## RaEuCuFeO5 in P4mm, no. 99
r²SCAN+U results
separation of the two highest valence bands in the VBM spin channel: 0.49 eV